Simulation summary

Formula, Case, Functional, Mean Ge-Ge bond length between it and the surface before the kick [Å], "d(Ge-Cl) within the group, prior to the kick [Å]", Total Bader charge of the group before recoil [e]
"(100) germanium substrate, originally bare with buckled dimers in a p(2×2) pattern, that has taken up 6.3 × 10¹⁴ Cl atoms cm⁻²", "recoil ejection of GeCl from the surface, COM kick to GeCl along the outward normal, 3 Ge-Ge bonds to slab, group's Ge at depth 2.03 Å from topmost atom, A_cell = 1.28 nm², T = 0 K", r2SCAN meta-GGA, 2.47, 2.16, -0.01